Cd substituting for In (6-fold site) in Pd2In3 (P-3m1) (1 in 18) was studied in PET-OMAD-S (machine-learned potential), where its substitution energy equals 0.20 eV. Within DFT-r2SCAN, the point defect V_La (q = 0) in LaAg5 (F-43m, cubic) (cell size N_atoms = 24) is found to have a mean outward shift of the defect site's first shell of neighbours of -0.041 Å and a largest shift of a host atom of 0.051 Å.